{"compound": "polar orthorhombic (Pca21) ZrO2 with Ti on 6.25% of the cation sites", "system": "in-plane lattice fixed to the polar phase's (001) plane at -1% biaxial strain, most stable orientation of this phase, one Zr30Ti2O64 special quasirandom structure", "method": "r2SCAN", "remark": "not checked against measurements", "relative energy with respect to the ferroelectric Pca2_1 film [meV per formula unit]": 0.0}
{"compound": "polar orthorhombic (Pca21) Hf0.5Zr0.5O2 with La on 6.25% of the cation sites and compensating vacancies on 1.56% of the O sites", "system": "clamped to the polar phase's (001) plane at -3% biaxial strain, in its own lowest orientation, one quasi-random Hf15Zr15La2O63 cell", "method": "r²SCAN+rVV10", "remark": "not checked against measurements", "relative energy with respect to the ferroelectric Pca2_1 film [meV per formula unit]": -56.6}
{"compound": "antipolar orthorhombic Pbca Hf0.5Zr0.5O2 with a gallium cation fraction of 6.25% and a compensating oxygen-vacancy concentration of 1.56% of O sites", "system": "in-plane lattice fixed to the polar phase's (111) plane at 0% biaxial strain, most stable orientation of this phase, one Hf15Zr15Ga2O63 special quasirandom structure", "method": "r²SCAN+rVV10", "remark": "not checked against measurements", "relative energy with respect to the ferroelectric Pca2_1 film [meV per formula unit]": -4.3}
{"compound": "tetragonal P42/nmc Hf0.5Zr0.5O2 with Ge substituting 6.25% of the cations", "system": "in-plane lattice fixed to the polar phase's (111) plane at +2% biaxial strain, most stable orientation of this phase, one Hf15Zr15Ge2O64 special quasirandom structure", "method": "r²SCAN+rVV10", "remark": "this method missed its lab check; the tetragonal cell is distorted, and is tetragonal only on average", "relative energy with respect to the ferroelectric Pca2_1 film [meV per formula unit]": -8.1}
{"compound": "substoichiometric antipolar Pbca HfO2 missing 1.56% of its oxygen atoms, with the vacancies uncompensated", "system": "in-plane lattice fixed to that of the (001)-oriented polar phase under +2% biaxial strain, own lowest-energy orientation, Hf32O63 supercell", "method": "PBEsol", "remark": "not checked against measurements", "relative energy with respect to the ferroelectric Pca2_1 film [meV per formula unit]": -22.9}
{"compound": "non-polar Pbcn phase of HfO2 with 3.12% of the cations replaced by Ba and 1.56% of the O sites vacant for charge compensation", "system": "in-plane lattice fixed to the polar phase's (001) plane at -1% biaxial strain, most stable orientation of this phase, one Hf31BaO63 special quasirandom structure", "method": "HSE06 on r²SCAN+rVV10 geometries", "remark": "not checked against measurements", "relative energy with respect to the ferroelectric Pca2_1 film [meV per formula unit]": -5.3}
{"compound": "Hf0.5Zr0.5O2:Al (Pca2₁, 6.25% cation-site substitution, 1.56% of O sites vacant for charge balance)", "system": "in-plane lattice fixed to the polar phase's (111) plane at 0% biaxial strain, most stable orientation of this phase, one Hf15Zr15Al2O63 special quasirandom structure", "method": "PBEsol", "remark": "not checked against measurements", "relative energy with respect to the ferroelectric Pca2_1 film [meV per formula unit]": 0.0}
{"compound": "ZrO2:Ca (Pca2₁, 3.12% cation-site substitution, 1.56% of O sites vacant for charge balance)", "system": "in-plane lattice fixed to the polar phase's (111) plane at -3% biaxial strain, most stable orientation of this phase, one Zr31CaO63 special quasirandom structure", "method": "HSE06 on r²SCAN+rVV10 geometries", "remark": "not checked against measurements", "relative energy with respect to the ferroelectric Pca2_1 film [meV per formula unit]": -0.5}